Calculated properties

Crystal, Case, Method, Remark, s-orbital spin population in the atom's PAW sphere [electrons], p component of the local spin magnetization in the PAW sphere [electrons]
low-density amorphous structure of InGaZnO4 at 5.24 grams per cubic centimetre, "O atom (neighbours In at 2.12 Å (which has 4 O), In at 2.20 Å (5 O), Ga at 2.21 Å (4 O), In at 2.44 Å (5 O); 3.09 Å from the defect) at an O vacancy (charge +1; the missing O was bonded to 2 Ga and 1 Zn; nearest metals Ga at 1.8 Å, Zn at 2.1 Å, Ga at 2.5 Å, In at 3.4 Å and In at 3.7 Å)", DFT-r2SCAN, a learned potential made the glass; this form is never the stable one in HSE06, 0.008, 0.064